First-principles data

SnSi2Ge3 [Cc]
functional: PBE+SOC
effective mass of electrons: 0.24 m_0

Mo2IrCo [P3m1]
functional: r2SCAN meta-GGA
formation energy per atom: 0.1 eV per atom

Ba4Fe2O7 [P21/c]
functional: PBE+U
lattice parameter a: 7.190 Å
unit-cell edge length b: 5.816 Å
unit-cell parameter c: 11.52 Å
β (conventional cell): 113.7 degrees

indium phosphide, [110], [001] shear strain component = +3.6%
functional: PET-OMAD-S (machine-learned potential)
strain energy E_s: 4.502 meV/atom
tangential stress: 1.551 GPa